First-principles data

According to rev-vdW-DF2 with HSE06 band edges, a substitutional Co impurity at the Si site (Co(Si)) in zinc-blende SiC (with the pure elements as reservoirs) (remark: not checked against measurements) has a formation energy with the Fermi level at midgap of 3.50 eV and a favoured charge state with the Fermi energy at the middle of the band gap of 1 e. According to DFT-HSE06, an As interstitial defect (As(i)) in α-quartz SiO2 (with the pure elements as reservoirs) (remark: a lower state may be missing; not checked against measurements) has a formation energy with the Fermi level at midgap of 5.29 eV, a favoured charge state with the Fermi energy at the middle of the band gap of 0.00 e, a defect formation energy of the +3 charge state for EF at the valence band edge of -2.13 eV, a defect formation energy of the +2 charge state for EF at the valence band edge of -0.85 eV, a defect formation energy of the +1 charge state for EF at the valence band edge of 2.17 eV and a defect formation energy of the 0 charge state for EF at the valence band edge of 5.29 eV. According to rev-vdW-DF2 with HSE06 band edges, a C interstitial defect (C(i)) in 1T-HfS2 (with the pure elements as reservoirs) (remark: a lower state may be missing; not checked against measurements) has a formation energy with the Fermi level at midgap of 3.55 eV and a favoured charge state with the Fermi energy at the middle of the band gap of 0.00 e. According to r2SCAN with HSE06 band edges, W on B's site in BN (F-43m) (with the pure elements as reservoirs) (remark: not converged with the cell's size; not checked against measurements) has a formation energy with the Fermi level at midgap of 11.59 eV and a favoured charge state with the Fermi energy at the middle of the band gap of 1 e. At the rev-vdW-DF2 with HSE06 band edges level, a substitutional S impurity at the Ge site (S(Ge)) in zinc-blende Ge0.5Si0.5 (with the pure elements as reservoirs) (remark: not checked against measurements) shows a formation energy with the Fermi level at midgap of 1.38 eV and a favoured charge state with the Fermi energy at the middle of the band gap of 1 e. At the r2SCAN with HSE06 band edges level, Sb on Al's site in GaAl7N8 (Cm) (an ordered alloy, on the 4b site with 4 N neighbours at a mean 1.89 Å, with the pure elements as reservoirs) (remark: an unsure finite-size correction; not checked against measurements) shows a formation energy with the Fermi level at midgap of 6.27 eV and a favoured charge state with the Fermi energy at the middle of the band gap of 2 e. At the r2SCAN with HSE06 band edges level, a substitutional H impurity at the O site (H(O)) in paratellurite (TeO2) (with the pure elements as reservoirs) (remark: not checked against measurements) shows a formation energy with the Fermi level at midgap of 2.51 eV and a favoured charge state with the Fermi energy at the middle of the band gap of 1 e. At the rev-vdW-DF2 with HSE06 band edges level, a substitutional Ru impurity at the Ge site (Ru(Ge)) in orthorhombic GeSe (with the pure elements as reservoirs) (remark: not checked against measurements) shows a formation energy with the Fermi level at midgap of 1.36 eV and a favoured charge state with the Fermi energy at the middle of the band gap of 0.00 e. At the DFT-HSE06 level, P on O's site in YAG (Y3Al5O12) (Ia-3d) (with the pure elements as reservoirs) (remark: not checked against measurements) shows a formation energy with the Fermi level at midgap of 8.33 eV, a favoured charge state with the Fermi energy at the middle of the band gap of 1 e, a defect formation energy of the +3 charge state for EF at the valence band edge of -0.88 eV, a defect formation energy of the +1 charge state for EF at the valence band edge of 5.18 eV and a defect formation energy of the -1 charge state for EF at the valence band edge of 12.73 eV. According to r2SCAN with HSE06 band edges, interstitial Al in Si2CN4 (Aea2) (with the pure elements as reservoirs) (remark: a lower state may be missing; not checked against measurements) has a formation energy with the Fermi level at midgap of 2.05 eV and a favoured charge state with the Fermi energy at the middle of the band gap of 0.00 e. At the DFT-HSE06 level, B on S's site in 2H-MoS2 (P63/mmc) (with the pure elements as reservoirs) (remark: not checked against measurements) shows a formation energy with the Fermi level at midgap of 3.30 eV, a favoured charge state with the Fermi energy at the middle of the band gap of -1 e, a defect formation energy of the 0 charge state for EF at the valence band edge of 3.92 eV and a defect formation energy of the -1 charge state for EF at the valence band edge of 4.02 eV. According to DFT-HSE06, F on O's site in cubic Sc2O3 (Ia-3) (with the pure elements as reservoirs) (remark: not checked against measurements) has a formation energy with the Fermi level at midgap of -1.06 eV, a favoured charge state with the Fermi energy at the middle of the band gap of 1 e, a defect formation energy of the +1 charge state for EF at the valence band edge of -3.92 eV, a defect formation energy of the 0 charge state for EF at the valence band edge of 1.47 eV and a defect formation energy of the -1 charge state for EF at the valence band edge of 6.98 eV. At the DFT-HSE06 level, interstitial Ru in B-Ta2O5 (C2/c) (with the pure elements as reservoirs) (remark: a lower state may be missing; a hybrid suits this metal reservoir poorly; not checked against measurements) shows a formation energy with the Fermi level at midgap of -0.15 eV, a favoured charge state with the Fermi energy at the middle of the band gap of 2 e, a defect formation energy of the +5 charge state for EF at the valence band edge of -10.57 eV, a defect formation energy of the +4 charge state for EF at the valence band edge of -9.16 eV, a defect formation energy of the +3 charge state for EF at the valence band edge of -7.17 eV and a defect formation energy of the +2 charge state for EF at the valence band edge of -4.91 eV. At the rev-vdW-DF2 with HSE06 band edges level, a substitutional Sb impurity at the As site (Sb(As)) in monoclinic As2Se3 (on the 4e site with 3 Se neighbours at a mean 2.43 Å, with the pure elements as reservoirs) (remark: not checked against measurements) shows a formation energy with the Fermi level at midgap of -0.21 eV and a favoured charge state with the Fermi energy at the middle of the band gap of 0.00 e. According to rev-vdW-DF2 with HSE06 band edges, a substitutional La impurity at the Si site (La(Si)) in ZrSiO4 (I41/amd, No. 141) (with the pure elements as reservoirs) (remark: not converged with the cell's size; not checked against measurements) has a formation energy with the Fermi level at midgap of 4.16 eV and a favoured charge state with the Fermi energy at the middle of the band gap of -1 e. At the r2SCAN with HSE06 band edges level, a substitutional Mn impurity at the Si site (Mn(Si)) in ordered Ge0.25Si0.75 (P-4m2, No. 115) (an ordered alloy, on the 2g site with 2 Si + 2 Ge neighbours at a mean 2.38 Å, with the pure elements as reservoirs) (remark: not checked against measurements) shows a formation energy with the Fermi level at midgap of 1.76 eV and a favoured charge state with the Fermi energy at the middle of the band gap of 0.00 e. According to DFT-HSE06, interstitial P in GeAsSe (Pnna) (with the pure elements as reservoirs) (remark: a lower state may be missing; not checked against measurements) has a formation energy with the Fermi level at midgap of 1.94 eV, a favoured charge state with the Fermi energy at the middle of the band gap of -1 e, a defect formation energy of the +1 charge state for EF at the valence band edge of 1.18 eV, a defect formation energy of the 0 charge state for EF at the valence band edge of 2.01 eV and a defect formation energy of the -1 charge state for EF at the valence band edge of 3.09 eV. According to DFT-HSE06, a B interstitial defect (B(i)) in YAl3N4 (Cm, No. 8) (an ordered alloy, with the pure elements as reservoirs) (remark: a lower state may be missing; the guest may have taken a host atom's site; not checked against measurements) has a formation energy with the Fermi level at midgap of -0.28 eV, a favoured charge state with the Fermi energy at the middle of the band gap of 3 e and a defect formation energy of the +3 charge state for EF at the valence band edge of -5.89 eV. At the rev-vdW-DF2 with HSE06 band edges level, a substitutional In impurity at the B site (In(B)) in zinc-blende BP (F-43m, No. 216) (with the pure elements as reservoirs) (remark: not converged with the cell's size; not checked against measurements) shows a formation energy with the Fermi level at midgap of 4.67 eV and a favoured charge state with the Fermi energy at the middle of the band gap of 0.00 e. At the DFT-HSE06 level, a substitutional In impurity at the Ga site (In(Ga)) in GaP (with the pure elements as reservoirs) (remark: not checked against measurements) shows a formation energy with the Fermi level at midgap of 0.63 eV, a favoured charge state with the Fermi energy at the middle of the band gap of 0.00 e and a defect formation energy of the 0 charge state for EF at the valence band edge of 0.63 eV. According to rev-vdW-DF2 with HSE06 band edges, a substitutional Si impurity at the O site (Si(O)) in ferroelectric orthorhombic HfO2 (on the 4a site with 3 Hf + 1 O neighbours at a mean 2.21 Å, with the pure elements as reservoirs) (remark: an unsure finite-size correction; not checked against measurements) has a formation energy with the Fermi level at midgap of 8.42 eV and a favoured charge state with the Fermi energy at the middle of the band gap of 6 e. At the r2SCAN+rVV10 with HSE06 band edges level, Y on As's site in α-As2Te3 (C2/m) (on the 4i site with 3 Te neighbours at a mean 2.67 Å, with the pure elements as reservoirs) (remark: a lower state may be missing; not checked against measurements) shows a formation energy with the Fermi level at midgap of -3.60 eV and a favoured charge state with the Fermi energy at the middle of the band gap of 0.00 e. According to DFT-HSE06, a substitutional Mn impurity at the Al site (Mn(Al)) in AlN (with the pure elements as reservoirs) (remark: a hybrid suits this metal reservoir poorly; not checked against measurements) has a formation energy with the Fermi level at midgap of 2.48 eV, a favoured charge state with the Fermi energy at the middle of the band gap of -1 e, a defect formation energy of the +2 charge state for EF at the valence band edge of 0.96 eV, a defect formation energy of the +1 charge state for EF at the valence band edge of 1.68 eV, a defect formation energy of the 0 charge state for EF at the valence band edge of 2.98 eV and a defect formation energy of the -1 charge state for EF at the valence band edge of 5.28 eV. According to r2SCAN+rVV10 with HSE06 band edges, a Ni interstitial defect (Ni(i)) in ordered In0.75Al0.25As (P-43m, No. 215) (an ordered alloy, with the pure elements as reservoirs) (remark: a lower state may be missing; not checked against measurements) has a formation energy with the Fermi level at midgap of 1.41 eV and a favoured charge state with the Fermi energy at the middle of the band gap of 1 e. At the r2SCAN with HSE06 band edges level, a substitutional Sb impurity at the Ga site (Sb(Ga)) in CuAu-ordered Ga0.5Al0.5As (an ordered alloy, in the growth that favours it most, with chemical potentials relative to the elements of 0 eV for Sb and -0.9 eV for Ga) (remark: not checked against measurements) shows a formation energy with the Fermi level at midgap of 1.56 eV. At the DFT-HSE06 level, a substitutional Ta impurity at the Ge site (Ta(Ge)) in tetragonal GeO2 (with the pure elements as reservoirs) (remark: a hybrid suits this metal reservoir poorly; not checked against measurements) shows a formation energy with the Fermi level at midgap of -3.89 eV, a favoured charge state with the Fermi energy at the middle of the band gap of 1 e, a defect formation energy of the +1 charge state for EF at the valence band edge of -5.79 eV and a defect formation energy of the 0 charge state for EF at the valence band edge of -2.15 eV. According to r2SCAN+rVV10 with HSE06 band edges, a substitutional Mg impurity at the In site (Mg(In)) in InSb (with the pure elements as reservoirs) (remark: an unsure finite-size correction; not checked against measurements) has a formation energy with the Fermi level at midgap of 0.07 eV and a favoured charge state with the Fermi energy at the middle of the band gap of -1 e. At the r2SCAN with HSE06 band edges level, a Cr interstitial defect (Cr(i)) in rhombohedral BaTiO3 (with the pure elements as reservoirs) (remark: a lower state may be missing; not checked against measurements) shows a formation energy with the Fermi level at midgap of 1.10 eV and a favoured charge state with the Fermi energy at the middle of the band gap of 2 e. At the r2SCAN with HSE06 band edges level, a substitutional Ti impurity at the Al site (Ti(Al)) in ordered In0.125Al0.875N (Cm, No. 8) (an ordered alloy, on the 4b site with 4 N neighbours at a mean 1.90 Å, with the pure elements as reservoirs) (remark: not checked against measurements) shows a formation energy with the Fermi level at midgap of -0.12 eV and a favoured charge state with the Fermi energy at the middle of the band gap of 1 e. According to rev-vdW-DF2 with HSE06 band edges, a Mo interstitial defect (Mo(i)) in trigonal Te (with the pure elements as reservoirs) (remark: an unsure finite-size correction; a lower state may be missing; not checked against measurements) has a formation energy with the Fermi level at midgap of 1.70 eV and a favoured charge state with the Fermi energy at the middle of the band gap of 0.00 e. At the DFT-HSE06 level, a substitutional P impurity at the O site (P(O)) in rhombohedral YOF (with the pure elements as reservoirs) (remark: not checked against measurements) shows a formation energy with the Fermi level at midgap of 8.48 eV, a favoured charge state with the Fermi energy at the middle of the band gap of 1 e, a defect formation energy of the +3 charge state for EF at the valence band edge of -0.91 eV, a defect formation energy of the +1 charge state for EF at the valence band edge of 5.17 eV and a defect formation energy of the -1 charge state for EF at the valence band edge of 12.00 eV. At the r2SCAN+rVV10 with HSE06 band edges level, a substitutional Sn impurity at the W site (Sn(W)) in 2H-WS2 (P63/mmc, No. 194) (with the pure elements as reservoirs) (remark: not checked against measurements) shows a formation energy with the Fermi level at midgap of 4.92 eV and a favoured charge state with the Fermi energy at the middle of the band gap of -1 e.